First-principles data

PET-OMAD-S (machine-learned potential) gives Nb5In (P4/mmm) (remark: without LO-TO splitting) a highest-frequency Γ mode without LO–TO splitting of 208 cm⁻¹.

PBEsol gives the (100) facet of CaCo2Si2N (I4/mmm, no. 139) (3.7 Å thick) a surface energy per unit area of 1.90 J m-2.

LDA gives ordered CsMg0.5Cd0.5Sb (P-4m2, no. 115) an average volume per atom of 33.5 A^3/atom.

PET-OMat-S (machine-learned potential) gives the (110) facet of MgY2Ag (P4/mmm, no. 123) (5.2 Å thick) a surface energy per unit area of 0.90 J m-2.